Calculated properties

formula, space group, system, functional, remark, result
3C-silicon carbide, -, "N on the C site, q = +1, defect density 1×10²⁰ cm⁻³, without phonon-carrier scattering", PBEsol (partly with r2SCAN force constants) + T-matrix and Boltzmann transport, the same calculation in r2SCAN missed its lab check on dopants that give free carriers; the defect's scattering is probably a little low; the change in the bonds probably reaches beyond the atoms calculated, lattice thermal conductivity at 300 K (free paths limited by boundaries to 20 nm) 36.7 W/(m K); lattice thermal conductivity at 300 K (free paths limited by boundaries to 100 nm) 109 W/(m K); lattice thermal conductivity at 300 K (free paths limited by boundaries to 1000 nm) 265 W/(m K)
diamond (carbon), -, "Mo substitutional, neutral defect with 2 unpaired electrons", HSE06 (partly with r2SCAN force constants) + T-matrix and Boltzmann transport, "the same calculation in r2SCAN missed its lab check; leaves out scattering by the defect's spin or reorientation; rough, as it's largely extrapolated to long waves; from a small supercell, whose images affect the defect strongly", lattice thermal conductivity at 300 K (1e21 defects/cm³) 126 W/(m K)
zinc-blende GaAs, F-43m, "Mo on Ga's site, charge +1, 2 unpaired electrons, no free-carrier scattering, 1e20 defects/cm³", r2SCAN + T-matrix and Boltzmann transport, this method missed its lab check on dopants that give free carriers; the defect's scattering is probably a little low; leaves out scattering by the defect's spin or reorientation, lattice thermal conductivity at 300 K (free paths limited by boundaries to 20 nm) 6.10 W/(m K); lattice thermal conductivity at 300 K (free paths limited by boundaries to 100 nm) 12.8 W/(m K); lattice thermal conductivity at 300 K (free paths limited by boundaries to 1000 nm) 23.2 W/(m K)
ZnInGaO₄ (indium gallium zinc oxide), "R3m, No. 160", "Fe on the Zn site, ordered structure, charge state +1, 5 unpaired electrons, phonon-carrier scattering neglected, defect concentration 1×10²⁰ cm⁻³, directionally averaged", HSE06 (partly with r2SCAN force constants) + T-matrix and Boltzmann transport, "the same calculation in r2SCAN missed its lab check on dopants that give free carriers; the defect's scattering is probably a little low; leaves out scattering by the defect's spin or reorientation; the real, disordered material conducts heat much less well", lattice thermal conductivity at 300 K (free paths limited by boundaries to 20 nm) 5.63 W/(m K); lattice thermal conductivity at 300 K (free paths limited by boundaries to 100 nm) 10.1 W/(m K); lattice thermal conductivity at 300 K (free paths limited by boundaries to 1000 nm) 17.3 W/(m K)
MgO (magnesium oxide), -, "interstitial Li atom, q = +1, defect density 1×10²⁰ cm⁻³, without phonon-carrier scattering", HSE06 (partly with r2SCAN force constants) + T-matrix and Boltzmann transport, the same calculation in r2SCAN missed its lab check on dopants that give free carriers; the defect's scattering is probably a little low, "lattice thermal conductivity at 300 K (with only the defect's force-constant change, as if it had no mass) 43.3 W/(m K)"
InP (indium phosphide), -, "Ca on the In site, q = -1, defect density 1×10²⁰ cm⁻³, without phonon-carrier scattering", PBEsol (partly with r2SCAN force constants) + T-matrix and Boltzmann transport, the same calculation in r2SCAN missed its lab check on dopants that give free carriers; the defect's scattering is probably a little low, lattice thermal conductivity at 300 K (with only the defect's force-constant change) 19.1 W/(m K)
AlN (aluminum nitride), -, "interstitial H atom, q = -1, defect density 1×10²⁰ cm⁻³, without phonon-carrier scattering, orientational average", r2SCAN + T-matrix and Boltzmann transport, this method missed its lab check on dopants that give free carriers; the defect's scattering is probably a little low, lattice thermal conductivity at 300 K (free paths limited by boundaries to 20 nm) 33.2 W/(m K); lattice thermal conductivity at 300 K (free paths limited by boundaries to 100 nm) 83.0 W/(m K); lattice thermal conductivity at 300 K (free paths limited by boundaries to 1000 nm) 170 W/(m K)
zinc-blende Ge₀.₅Si₀.₅, -, "interstitial F atom, ordered cell, defect charge -1, scattering by free carriers not included", HSE06 (partly with r2SCAN force constants) + T-matrix and Boltzmann transport, "the same calculation in r2SCAN missed its lab check on dopants that give free carriers; the real, disordered material conducts heat much less well", lattice thermal conductivity at 300 K (1e17 defects/cm³) 133 W/(m K); lattice thermal conductivity at 300 K (1e18 defects/cm³) 132 W/(m K); lattice thermal conductivity at 300 K (1e19 defects/cm³) 125 W/(m K); lattice thermal conductivity at 300 K (1e20 defects/cm³) 90.3 W/(m K); lattice thermal conductivity at 300 K (1e21 defects/cm³) 40.6 W/(m K)
zinc-blende AlAs, F-43m, "interstitial O, charge -2, no free-carrier scattering, 1e20 defects/cm³", HSE06 (partly with r2SCAN force constants) + T-matrix and Boltzmann transport, the same calculation in r2SCAN missed its lab check on dopants that give free carriers; the defect's scattering is probably a little low, lattice thermal conductivity at 300 K (free paths limited by boundaries to 20 nm) 5.92 W/(m K); lattice thermal conductivity at 300 K (free paths limited by boundaries to 100 nm) 11.5 W/(m K); lattice thermal conductivity at 300 K (free paths limited by boundaries to 1000 nm) 21.5 W/(m K)
ZnO (zinc oxide), -, "In on the Zn site, q = +1, defect density 1×10²⁰ cm⁻³, without phonon-carrier scattering, orientational average", HSE06 (partly with r2SCAN force constants) + T-matrix and Boltzmann transport, the same calculation in r2SCAN missed its lab check on dopants that give free carriers; the defect's scattering is probably a little low, lattice thermal conductivity at 300 K (free paths limited by boundaries to 20 nm) 9.81 W/(m K); lattice thermal conductivity at 300 K (free paths limited by boundaries to 100 nm) 18.5 W/(m K); lattice thermal conductivity at 300 K (free paths limited by boundaries to 1000 nm) 30.1 W/(m K)
Si (silicon), -, "S substitutional, charge state +1, 1 unpaired electron, free-carrier scattering neglected, defect concentration 1 × 10²⁰ cm⁻³", r2SCAN + T-matrix and Boltzmann transport, this method missed its lab check on dopants that give free carriers; leaves out scattering by the defect's spin or reorientation, lattice thermal conductivity at 300 K (with only the defect's mass change) 163 W/(m K); lattice thermal conductivity at 300 K (with only the defect's force-constant change) 61.2 W/(m K)
wurtzite GaN, P63mc, "Ru on Ga's site, charge +1, no free-carrier scattering, 1e20 defects/cm³, averaged over directions", HSE06 (partly with r2SCAN force constants) + T-matrix and Boltzmann transport, "the same calculation in r2SCAN missed its lab check on dopants that give free carriers; the defect's scattering is probably a little low; from a small supercell, whose images affect the defect strongly", lattice thermal conductivity at 300 K (with only the defect's force-constant change) 178 W/(m K)
alpha-alumina, "R3̄c, No. 167", "Na on the Al site, q = -2, defect density 1×10²⁰ cm⁻³, without phonon-carrier scattering, orientational average", PBEsol (partly with r2SCAN force constants) + T-matrix and Boltzmann transport, the same calculation in r2SCAN missed its lab check on dopants that give free carriers, lattice thermal conductivity at 300 K (with only the defect's mass change) 36.4 W/(m K)
zinc-blende InAs, F-43m, "C on As's site, charge -1, no free-carrier scattering, 1e20 defects/cm³", r2SCAN + T-matrix and Boltzmann transport, this method missed its lab check on dopants that give free carriers; the host's gap nearly or wholly closes in this functional, lattice thermal conductivity at 300 K (with only the defect's mass change) 21.4 W/(m K)
beta-Si3N4, P63/m, "interstitial Fe, charge +1, 3 unpaired electrons, no free-carrier scattering, averaged over directions", HSE06 (partly with r2SCAN force constants) + T-matrix and Boltzmann transport, the same calculation in r2SCAN missed its lab check on dopants that give free carriers; the defect's scattering is probably a little low; leaves out scattering by the defect's spin or reorientation; this method makes the pure crystal's conductivity far too high, lattice thermal conductivity at 300 K (1e17 defects/cm³) 204 W/(m K); lattice thermal conductivity at 300 K (1e18 defects/cm³) 201 W/(m K); lattice thermal conductivity at 300 K (1e19 defects/cm³) 186 W/(m K); lattice thermal conductivity at 300 K (1e20 defects/cm³) 144 W/(m K); lattice thermal conductivity at 300 K (1e21 defects/cm³) 65.3 W/(m K)
Ge (germanium), -, "Se substitutional, charge state +1, 1 unpaired electron, free-carrier scattering neglected", HSE06 (partly with r2SCAN force constants) + T-matrix and Boltzmann transport, "the same calculation in r2SCAN missed its lab check on dopants that give free carriers; leaves out scattering by the defect's spin or reorientation; from a small supercell, whose images affect the defect strongly", lattice thermal conductivity at 300 K (1e17 defects/cm³) 66.4 W/(m K); lattice thermal conductivity at 300 K (1e18 defects/cm³) 65.7 W/(m K); lattice thermal conductivity at 300 K (1e19 defects/cm³) 60.2 W/(m K); lattice thermal conductivity at 300 K (1e20 defects/cm³) 39.6 W/(m K); lattice thermal conductivity at 300 K (1e21 defects/cm³) 15.2 W/(m K)
bromellite (beryllium oxide), -, "As on the O site, q = -1, defect density 1×10²⁰ cm⁻³, without phonon-carrier scattering, orientational average", HSE06 (partly with r2SCAN force constants) + T-matrix and Boltzmann transport, the same calculation in r2SCAN missed its lab check on dopants that give free carriers; the change in the bonds probably reaches beyond the atoms calculated, lattice thermal conductivity at 300 K (with only the defect's mass change) 193 W/(m K)
zinc-blende aluminum phosphide, "F4̄3m, No. 216", "Si on the P site, defect charge -1, carrier-phonon scattering not included", HSE06 (partly with r2SCAN force constants) + T-matrix and Boltzmann transport, the same calculation in r2SCAN missed its lab check on dopants that give free carriers; the defect's scattering is probably a little low; the change in the bonds probably reaches beyond the atoms calculated, lattice thermal conductivity at 300 K (1e17 defects/cm³) 105 W/(m K); lattice thermal conductivity at 300 K (1e18 defects/cm³) 105 W/(m K); lattice thermal conductivity at 300 K (1e19 defects/cm³) 103 W/(m K); lattice thermal conductivity at 300 K (1e20 defects/cm³) 90.4 W/(m K); lattice thermal conductivity at 300 K (1e21 defects/cm³) 56.3 W/(m K)
m-zirconia, -, "Zn on the Zr site, q = -2, defect density 1×10²⁰ cm⁻³, without phonon-carrier scattering, orientational average", PBEsol (partly with r2SCAN force constants) + T-matrix and Boltzmann transport, the same calculation in r2SCAN missed its lab check on dopants that give free carriers; the host's anharmonic force constants fit less well than usual, lattice thermal conductivity at 300 K (with only the defect's mass change) 10.6 W/(m K)